Calculated properties

When the reaction GeH2(g) + Cl* → GeH2Cl* (insertion in a surface bond) at a surface Si atom that is rebonded to a step on chlorine-covered silicon (001)-2×1 surface containing rebonded SB steps (4.73 nm² supercell) is calculated with r²SCAN+rVV10, the zero-point energy correction to the activation energy from the adsorbed state is -0.02 eV, the zero-point vibrational energy (ZPVE) correction to the TS energy, relative to the separated reactants is 0.11 eV, the zero-point vibrational energy (ZPVE) correction to the adsorption energy of the reactant before it reacts is 0.13 eV and the change in zero-point energy from the separated reactants to the product is 0.15 eV.